First-principles data

At the r2SCAN+rVV10 level, ZrTeSe (P3m1) shows a modulus of rigidity (G) of 21.0 GPa, an E-modulus of 51.2 GPa, a Poisson's ratio σ of 0.22, a density of 5.81 g/cm3, a bulk modulus of 27.0 GPa and a universal anisotropy index A^U of 2.0.